Relaxed structures from a DFT study of the gas-phase protolysis AlCl3 + HBr → AlBrCl2 + HCl

They can include metastable forms and fragments. Learned potentials proposed many of the starting structures.

The products' complex (1 Al, 1 Br, 3 Cl and 1 H atoms, singlet), relaxed in ωB97X-D3(BJ):
6
pbc="F F F"
Al -0.354 0.268 -0.587
Cl 0.3 -0.086 1.804
Cl -2.354 -0.311 -0.494
Cl 0.083 2.296 -0.772
Br 1.137 -1.213 -1.406
H 1.188 -0.954 1.455

The reactants' complex (1 Al, 1 Br, 3 Cl and 1 H atoms, singlet), relaxed in ωB97X-D3(BJ):
6
pbc="F F F"
Al -0.258 0.065 -0.744
Cl 1.713 -0.023 -1.43
Cl -1.015 1.964 -0.318
Cl -1.586 -1.456 -1.276
Br 0.122 -0.797 1.703
H 1.024 0.247 2.064
